DFT results

* La2ScAlO6 [R3]: PBE0 calculated largest eigenvalue gap in the neighborhood of the Fermi level 6.470 eV, calculated gap between the highest occupied and lowest unoccupied levels 6.470 eV
* NaAg₃ZrSe₃S [R3m]: Hartree-Fock ω_max(Γ) of the simulation cell 366.9 cm^-1, enthalpy of mixing ΔH_mix from the P4̄3m end members NaAg₃ZrSe₄ and NaAg₃ZrS₄ -0.352 meV per atom
* SiP₂O₇ [P2₁/c], neutral oxygen monovacancy (site 2 of 4), simulation box of 40 atoms: HISS calculated largest eigenvalue gap in the neighborhood of the Fermi level 6.512 eV, calculated gap between the highest occupied and lowest unoccupied levels 6.512 eV
* Ca₃Mg₂Al₇, thin (100)-oriented layer, around 14 Å in thickness, indices relative to the ordered structure's axes, outermost Al exchanged for Sn: r²SCAN calculated energy band gap 0.0 eV
* Cd₂ZnSe₃ [P31m], tellurium-for-selenium substitution (next to 3 Cd and 1 Zn), sublattice concentration 1/18: LDA (remark: doubtful: it includes the strain energy of another functional's geometry) ΔE_sub 0.6 eV
* Pb3SSeTe [C2/m], (100) surface, 19.5 Å film: MS-B86bl E_vac − E_CBM 3.8 eV
* AuGa [Pnma]: SG4 electronic density of states near the Fermi level (within about 0.2 eV) 0.232 states/eV per atom
* PdTl₂Cl₆ [Fm3̄m], (111) surface, t_film = 11.2 Å: MGGAC calculated energy band gap 1.6 eV
* Sn₃PbF₁₂ [P4/mmm]: HSE06 (remark: doubtful: the cell's symmetry or starting geometry may have kept it from a lower structure) calculated energy band gap 1.9 eV
* HfGeSiN₄ [I2₁2₁2₁]: r²SCAN a 6.070 Å, b-axis lattice constant 6.937 Å, length of lattice vector c 7.388 Å
* Y₅Ga₄ [C2/m]: r²SCAN volume per atom 25 Å³/atom
* LiNbO₃ [Pm]: revM06 calculated largest eigenvalue gap in the neighborhood of the Fermi level 5.488 eV, calculated gap between the highest occupied and lowest unoccupied levels 5.488 eV; vs experiment: LiNbO3 (trigonal, R3c): band gap = 4.2 eV (single crystal)
* Ti₃Zn₂Ga [C2/m], silicon-for-gallium substitution, sublattice concentration 1/6: GGA-PBEsol ΔE_sub -0.4 eV
* LaRhPdSbAs [P4/nmm]: r2SCAN+SOC (remark: doubtful: it includes the strain energy of another functional's geometry) formation enthalpy -1.1 eV/atom
* TiRu3Al2 [P4/mmm], neutral Al-on-Ru antisite (next to 8 Al), 24-atom cell, from the pure elements: GGA-PBEsol formation energy E_f 0.1 eV
* FrRb₂Br₃ [P3̄m1], neutral francium monovacancy, 24-atom simulation cell, with respect to the elemental phases: LDA formation energy E_f 4.9 eV
* MgCu₂SiS₃Se [Cm], tellurium-for-sulfur substitution (site 2 of 2), sublattice concentration 1/12: r²SCAN ΔE_sub 1.4 eV
* NaSr₄Ta₃O₁₂ [Im3̄m]: TM calculated energy band gap 3.2 eV
* WOBr₂I₂ [C2/m], sulfur-for-bromine substitution, 25% S-doped: optB86b-vdW (remark: doubtful) electronic density of states near the Fermi level (within about 0.4 eV) 0.587 states/eV per atom
* Sc₆PtCu₅ [Cmmm], (010) surface, t_film = 6.8 Å: r²SCAN surface energy σ 1.5 J/m²
* ScTi₂Ga₄ [I4/mmm], (101) surface, t_film = 16.6 Å: BEEF-vdW (remark: doubtful: it includes the strain energy of another functional's geometry) surface energy σ 1.4 J/m²
* ZrPtZn₂ [F4̄3m], (110) surface, t_film = 4.5 Å: GGA-PBEsol electronic density of states near the Fermi level (within about 0.2 eV) 0.922 states/eV per atom
* NaAuI₄O₁₂ [P1], germanium-for-iodine substitution (site 2 of 4), sublattice concentration 1/8: vdW-DF-C09 net spin magnetic moment per cell 1 μB, maximum local spin moment 0.258 μB
* BaCuTeO₆ [P312]: GGA-PBEsol volume per atom 15 Å³/atom
* U2O4BrCl, sheet: TASK VBM depth below vacuum 5.9 eV
* SrRu₂IrGa₄ [R3̄m], neutral iridium monovacancy, 32-atom simulation cell, with respect to the elemental phases: r2SCAN+SOC (remark: doubtful: it includes the strain energy of another functional's geometry) formation energy E_f 0.8 eV
* Ti₂Nb₃N₅ [I4/mmm], (110) surface, t_film = 4.3 Å: GGA-PBEsol electronic density of states near the Fermi level (within about 0.2 eV) 0.642 states/eV per atom
* Ti₂Nb₃Ge₃ [P6₃/mcm], vanadium-for-titanium substitution, sublattice concentration 1/8: r2SCAN+SOC (remark: doubtful: the cells may differ in a second way, such as a distortion that only some of them made, so their differences needn't come from the stated change) electronic density of states near the Fermi level (within about 0.4 eV) 0.760 states/eV per atom
* NiTa₂Se₆ [C2/m]: GGA-PBEsol (remark: doubtful: it includes the strain energy of another functional's geometry) formation enthalpy -0.6 eV/atom
* Ca₅Ag [C2/m], (010) surface, t_film = 7.7 Å: vdW-DF2 vacuum work function 1.9 eV
* Mg₂PdAu₆ [C2/m], tin-for-magnesium substitution, sublattice concentration 1/8: GGA-PBEsol electronic density of states near the Fermi level (within about 0.4 eV) 0.291 states/eV per atom
* SrNbNO2 [Ima2], Ge substituting for N, 1 in 6: PBE0 (remark: doubtful) net spin magnetic moment per cell 0.000 μB, maximum local spin moment 0.000 μB